MoN in P6_3/mmc; DFT (r2SCAN); density ρ 9.14 g/cm³; cohesive energy 5.71 eV/atom; density of states at the Fermi energy 0.34 per eV per atom; vs experimental value: MoN (hexagonal): density 9.18 g/cm³ (theoretical (full) density)
Sr7PtSn8O24 in P4/mmm; r2SCANh; density ρ 6.88 g/cm³
WMo2O8 in C2/m; r2SCAN+U+rVV10; density ρ 5.65 g/cm³; formation energy ΔEcp relative to the most competing phases 147 meV per atom
CsTi3W6Si18N36 in P-6m2; DFT (r2SCAN); density ρ 4.64 g/cm³; formation energy ΔEcp relative to the most competing phases 64 meV per atom; cohesive energy 6.13 eV/atom; density of states at the Fermi energy 0.12 per eV per atom
Pt8CuAg13Au2 in Cm; DFT (r2SCAN); density ρ 14.51 g/cm³; formation energy ΔEcp relative to the most competing phases 80 meV per atom; cohesive energy 3.90 eV/atom; density of states at the Fermi energy 0.30 per eV per atom
wolframite InTaO4; DFT (r2SCAN); density ρ 8.23 g/cm³; formation energy ΔEcp relative to the most competing phases -59 meV per atom; cohesive energy 6.22 eV/atom
EuGe16Te31 in P1; r2SCAN+rVV10; density ρ 5.46 g/cm³; formation energy ΔEcp relative to the most competing phases 53 meV per atom; cohesive energy 3.10 eV/atom
Ba2NdBiO6 in P2_1/c; DFT (r2SCAN); density ρ 7.19 g/cm³; formation energy ΔEcp relative to the most competing phases -70 meV per atom
Y2FeOs3Si4 in P-4m2; DFT (r2SCAN); density ρ 9.30 g/cm³; formation energy ΔEcp relative to the most competing phases 18 meV per atom; cohesive energy 6.31 eV/atom; density of states at the Fermi energy 0.51 per eV per atom
KMg2(BF4)F4 in C2/m; DFT (r2SCAN); density ρ 2.28 g/cm³; cohesive energy 4.92 eV/atom
HfRe in Pm-3m; DFT (r2SCAN); density ρ 17.45 g/cm³; cohesive energy 7.29 eV/atom; density of states at the Fermi energy 0.66 per eV per atom
SrCo2Ga5 in Immm; DFT (r2SCAN); density ρ 6.63 g/cm³; formation energy ΔEcp relative to the most competing phases 68 meV per atom; cohesive energy 3.47 eV/atom; density of states at the Fermi energy 0.54 per eV per atom